DFT results

Formula & Symmetry & Functional & Volume [Å³ per atom] \\
\hline
CdAs2 & Pna21 & rev-vdW-DF2 & 28.6 \\
BaGe$_{2}$O$_{5}$ & P$\bar{1}$, #2 & DFT (PBEsol) & 12.4 \\